Simulation summary

amorphous ZrSiO4, reaction Zr-O + NH3 → Zr-NH2 + H-O of one molecule with one Zr-O bond, at one 1.93 Å bond picked for a low transition state and for a low product, with the attacked Zr bonded to 7 O, and the leaving O to 2 Zr at an angle of 116° to the bond, in the product by r²SCAN+rVV10 (remark: a learned potential made the glass; other bonds change too; the attacked bond doesn't fully break) → Zr–O distance for the scissile bond (attacked to departing atom) 2.12 Å, Zr–N distance (attacked atom to the molecule's N) 2.20 Å, d(N_molecule–H_transferred) 2.56 Å, leaving O–transferred H separation 1.00 Å
amorphous Zr2Al2O7, reaction Zr-O + HBr → Zr-Br + H-O of one molecule with one Zr-O bond, at one 2.17 Å bond picked for a low transition state and for a low product, with the attacked Zr bonded to 7 O, and the leaving O to 1 Al and 2 Zr at angles of 99° and 138° to the bond, in the product by r²SCAN+rVV10 (remark: a learned potential made the glass; other bonds change too; the molecule falls apart with no barrier; the attacked bond doesn't fully break) → Zr–O distance for the scissile bond (attacked to departing atom) 2.32 Å, Zr–Br distance (attacked atom to the molecule's Br) 2.80 Å, d(Br_molecule–H_transferred) 2.97 Å, leaving O–transferred H separation 0.98 Å